crystal & symmetry & case & method & remark & electronic density of states near the Fermi level (within about 0.2 eV) [states/eV per atom] \\
\hline
monoclinic palladium nickel silicide PdNiSi$_2$ & P2$_1$/m & - & DFT (r2SCAN) & - & 0.287 \\
rhombohedral intermetallic PtCuAl$_4$ & R-3m & - & AM05 & - & 0.345 \\
AgIn & P3m1 & - & DFT (PBEsol) & doubtful & 0.312 \\
rocksalt ZrN & Fm-3m & (001) surface, 9.1 Å film & DFT-LDA & - & 0.474 \\